Calculated properties

r2SCAN meta-GGA gives YInGeS$_{4}$ (P2$_{1}$) a calculated widest gap near the Fermi level of 1.520 eV and a calculated gap between filled and empty levels of 1.520 eV. HSE06 hybrid DFT gives MgZnGe$_{3}$O$_{8}$ (Cm) a calculated widest gap near the Fermi level of 4.805 eV and a calculated gap between filled and empty levels of 4.805 eV.